| Crystal | Symmetry | System | Functional | Result |
|---|---|---|---|---|
| CoFe | Imma | (001) surface, 4.0 Å film | PBEsol | ⟨d_NN⟩ 2.350 Å; slab thickness between the outermost nuclei 2.007 Å; shortest interatomic contact 2.350 Å |
| Mo₂W₃(100) surface | C2/m | film 6.4 angstroms in thickness | LDA | near-Fermi-level density of states (DOS, window half-width ≈ 0.2 eV) 0.986 states/eV per atom |
| hafnium oxysulfide(001) surface | P2₁3 | film 5.6 angstroms in thickness | HSE06@PBE | conduction band minimum below the vacuum level 2.6 eV |
| TiVO4 | Cmmm | - | PBE | ΔH_f -2.7 eV per atom |